- scheelite-type LuVO4, Ir substituting for vanadium, 1 in 4: r²SCAN+D3(BJ)-ATM substitutional energy 8.06 eV
- La2CuO4 [Cmce, orthorhombic], In substituting for Cu, 1 in 4: PBEsol substitutional energy -0.62 eV
- HfSe3 [P21/m, monoclinic], Re substituting for Se (site 1 of 3), 1 in 24: PET-OMat-S+D3(BJ) (machine-learned potential) substitutional energy 2.15 eV
- Cs2ScCl5 [P4/mmm, tetragonal], Se substituting for Cl (6-fold site), 1 in 20: HSE06 (remark: doubtful: it includes the strain energy of another functional's geometry) substitutional energy 3.01 eV
- β-Ge3N4 [P63/m, hexagonal], Ir substituting for Ge, 1 in 18: r²SCAN+rVV10 (remark: doubtful: it includes the strain energy of another functional's geometry) substitutional energy 4.62 eV
- RuNi3Al4 [Cmmm], Au substituting for Ru, 1 in 4: HSE06 substitutional energy 1.65 eV
- Ti2Pt2Se7Te [Pm, monoclinic], Ga substituting for Pt (next to 5 Se and 1 Te), 1 in 4: PET-OMat-S (machine-learned potential) (remark: doubtful: it includes the strain energy of another functional's geometry) substitutional energy 0.36 eV
- NiAl5 [I4/mcm, tetragonal], Si substituting for Al (10-fold site), 1 in 40: optB86b-vdW (remark: doubtful: it includes the strain energy of another functional's geometry) substitutional energy 0.42 eV